PBE run on TaNbGe2Si2 (Cm) finished: mean atomic volume = 15.8 Å³/atom
PET-OMAD-S (machine-learned potential) run on Pt3Ga7 (Im-3m) finished: heat of formation = -0.54 eV per atom
rigid-ion Morse (force field) run on Zr2TiSiO8 (Cmmm) finished: minimum optical phonon frequency ω_min at the Γ point (imaginary modes negative) = -60.39 cm^-1
PBEsol run on B2NAs (R3m), lattice fixed to that of B2NP finished: DOS within ~0.2 eV of E_F = 0.065 states/eV per atom